- first transition state in the aqueous cleavage of the Sn-O bond of Sn(OH)3-OSn(OH)3 (a cluster model of SnO2) by HF2⁻ with NH4⁺, 3 further explicit waters, etchant at 1 mol/L, its parts already together, a path on which the metal first binds the new group; at this point: Sn-F forms and H transfer: B3LYP-D4/C-PCM distance between the central Sn and the leaving O 2.157 Å, imaginary frequency magnitude 45 cm⁻¹, internuclear distance of the nascent Sn–F bond 3.075 Å, forming bond–leaving group bond angle 81 degrees
- aqueous-phase Sn(CH3)(OH)2-OSn(OH)2CH3, prior to attack on the bond marked by the dash: B3LYP-D4/C-PCM distance between the central Sn and the leaving O 2.002 Å